Calculated properties

DD-r²SCANH predicts that Al2Si2O7 in C2/m has a calculated Eg (direct) of 9.290 eV.

HSE06+D3(BJ) predicts that trigonal Hf2TiSe3Te3 in No. 156 (external pressure of 2 GPa) has a volume of 23.7 Å3/atom.

PBEsol+SOC predicts that orthorhombic Ta2Al5Co in No. 65 (remark: not the ground state; doubtful: it includes the strain energy of another functional's geometry) has an alloy formation enthalpy from the I4/mmm parent compounds TaAl3 and TaCo3 of 124.3 meV per atom.

r²SCAN+D3(BJ) predicts that monoclinic SeOF2 in No. 11 (external pressure of 3 GPa) has a lowest Γ-point phonon frequency excluding acoustic modes (imaginary reported as negative) of 83.82 cm-1.

r²SCAN+SOC gives tetragonal AuPdCuSn in No. 119 an E_form of -0.17 eV atom⁻¹.

r2SCAN meta-GGA gives AgScSnO4 in I-4 a volume of 17.9 Å3/atom.

PBE0 gives monoclinic SnSeS4 in No. 10 (external pressure of 4 GPa) a calculated band gap Eg of 2.11 eV.

PET-MAD-S 1.6 (machine-learned potential) gives tetragonal Ta2WB2 in No. 127 a polycrystalline shear modulus in the Voigt-Reuss-Hill approximation of 182.3 GPa, an E_Hill of 430.2 GPa, a single-crystal elastic constant C11 of 478.7 GPa, a single-crystal elastic constant C12 of 90.16 GPa, a single-crystal elastic constant C13 of 111.8 GPa and a single-crystal elastic constant C33 of 433.1 GPa.

DFT (PBEsol) gives Ag8SF6 in R-3 (remark: without LO-TO splitting) a highest phonon wavenumber at q = 0 (without LO–TO splitting) of 368 cm-1.

DFT (PBEsol) gives cubic AgTl2AlF6 in No. 225 a lowest Γ-point phonon frequency excluding acoustic modes (imaginary reported as negative) of -27.25 cm-1.

PET-OMAD-S (machine-learned potential) predicts that trigonal BaCaZn2Pb2 in No. 164 (remark: without LO-TO splitting) has a highest phonon wavenumber at q = 0 (without LO–TO splitting) of 180 cm-1.

HSE12s predicts that monoclinic Cd3PClI2 in No. 6 has a calculated band gap Eg of 2.05 eV.